[r2SCAN] PbTi4(PO4)6 in R-3: V/N = 13.1 Å3/atom
[r2SCAN] trigonal neodymium yttrium copper oxide NdYCu₂O₄ in P-3m1: V/N = 16.3 Å3/atom